{"formula": "the reaction Al(CH3CH(CH2)CH3)2(Cp)* → Al(CH3CH(CH2)CH3)(Cp)* + CH3CH(CH2)CH3* on Al-terminated NiAl(100)", "xc": "RPBE//rev-vdW-DF2", "remark": "this method puts whole depositions too far uphill; a bond is so stretched that an adsorbate may be little more than its pieces; an adsorbate's ring lies on the surface, and has nearly left its metal", "ΔE_rxn (species adsorbed separately) [eV]": -0.66}
{"formula": "monoclinic hafnium oxide", "sg": "P2_1/c, monoclinic", "case": "complex formed by lanthanum on the hafnium site and niobium on the hafnium site, charge +1, spin 1/2, about C1 symmetry, nucleus: Hf with 7 O at 2.02 to 2.22 Å, 2.22 Å from the atom with the most spin", "xc": "HSE", "remark": "the isotropic part lacks core polarization", "¹⁷⁷Hf isotropic hyperfine parameter a_iso [MHz]": -7.76, "dipolar ¹⁷⁷Hf hyperfine coupling constant T (A∥ = a_iso + 2T) [MHz]": -0.37}
{"formula": "amorphous ternary oxide containing gallium and zinc in a mole ratio of 1 to 5", "case": "Zn atom (bonded to 4 O; 2.67 Å from the defect) at interstitial H (charge +1; as a hydroxyl; nearest metals Zn at 2.5 Å, Ga at 2.5 Å, Zn at 2.5 Å, Zn at 2.6 Å and Zn at 2.7 Å)", "xc": "r²SCAN", "remark": "such values missed their lab check; a learned potential made the glass", "zinc-67 quadrupolar coupling C_Q [MHz]": 32.0, "EFG asymmetry parameter η": 0.22}
{"formula": "α-quartz SiO2", "sg": "P3221", "case": "Zr on Si's site next to interstitial Cu, charge +2, spin 1/2, about C1 symmetry, nucleus: O with 1 Si at 1.65 Å, 1 Zr at 2.03 Å and 1 Cu at 2.05 Å, 2.05 Å from the atom with the most spin", "xc": "HSE", "¹⁷O HFC principal value Aii (lowest in magnitude) [MHz]": -25.8, "oxygen-17 hyperfine interaction tensor eigenvalue with the middle absolute value [MHz]": -25.9, "principal component of A(¹⁷O) with the largest absolute value [MHz]": -59.5, "core-polarization contribution to the ¹⁷O isotropic hyperfine coupling constant [MHz]": 8.38}